Calculated properties

HgGa [P2_13], +2% uniaxial deformation along [001], cell otherwise fixed
functional: DFT-PBE
average distance from each atom to its closest neighbor: 2.960 Å
smallest first-neighbour distance of gallium: 2.960 Å
longest Ga–neighbour distance in the first coordination sphere: 3.613 Å

ordered AlSe0.5S0.5 [P-6m2]
functional: PET-MAD-S 1.6+D3(BJ) (machine-learned potential)
softest optical mode frequency at q = 0 (negative if unstable): 16.19 1/cm

NbO2 [I4_1/a]
functional: DFT-PBEsol
mean atomic volume: 11.5 Å³/atom

Eu2LaPd4Zn4 [Immm]
functional: PBE+U
lattice parameter a: 4.321 Å
b-axis lattice constant: 7.363 Å
lattice parameter c: 14.45 Å

TiSSe [P3m1]
functional: PBE+D3(BJ)
mean atomic volume: 19.4 Å³/atom

CaCdGeP2 [P63mc]
functional: DFT-PBEsol
softest optical mode frequency at q = 0 (negative if unstable): 33.32 1/cm

ZrC [P6_3/mmc]
functional: DFT (r2SCAN)
calculated electronic band gap: 0.00 eV

Mg2Co [P-3m1]
functional: DFT-PBE
N(E) within ~0.2 eV of EF: 0.585 states/eV per atom
DOS spin polarization near EF: -33.53 %
max. atomic spin moment ms: 1.338 μ_B